Simulation summary

| Crystal | Case | Theory | Remark | Transition level above valence band of Si0.5Ge0.5 (0/-1) [eV] |
|---|---|---|---|---|
| a regular Si-Si bond with added H near the interface of SiO2 on relaxed Si0.5Ge0.5(001) | 0.7 Å into the Si0.5Ge0.5 from interface 2 | HISS | one site in one model; a metastable level in HSE06; the passivant doesn't stay bonded at the defect; the same calculation in HSE06 missed its lab check | 0.86 |